Simulation summary

[PBEsol] orthorhombic CdCl2 (space group Ibam): reciprocal of the direction-averaged inverse hole effective mass = 1.132 m₀
[PBE] tetragonal ordered Ba0.5Ca0.5F2 (space group P4/mmm), biaxial ε∥ = +2%, (001) plane (remark: doubtful): reciprocal of the direction-averaged inverse hole effective mass = 2.651 m₀